{"compound": "Cr2AsN", "space_group": "Pmmn, No. 59", "method": "r2SCAN meta-GGA", "magnitude of the As quadrupole coupling constant [MHz]": 30.8, "position of the highest-frequency peak in the arsenic NQR spectrum [MHz]": 16.1, "main component Vzz of the EFG tensor at N [×10²¹ V/m²]": -1.39, "(Vxx − Vyy)/Vzz at the N site": 0.11, "magnitude of the N quadrupole coupling constant [MHz]": 0.689, "position of the highest-frequency peak in the nitrogen NQR spectrum [MHz]": 0.536}
{"compound": "OsI2F2", "space_group": "Cmmm, No. 65", "method": "r2SCAN+rVV10", "effective hole mass parallel to a [m₀]": 0.48, "hole mass along the b-axis [m₀]": 0.75, "c-axis hole effective mass [m₀]": 0.84}
{"compound": "KSeH", "space_group": "R3m, No. 160", "method": "r2SCAN+rVV10", "calculated direct gap Eg^dir [eV]": 3.24}
{"compound": "Na3Ce2ThS6", "space_group": "C2/m, No. 12", "method": "r2SCAN meta-GGA", "highest spin moment in any atom-centred sphere [μ_B]": 1.10}